According to r2SCAN+rVV10, PdAu2Sb6 (space group #162) has a bulk resistivity times mean free path along the axis where the product is largest of 21.0 ×10⁻¹⁶ Ω m².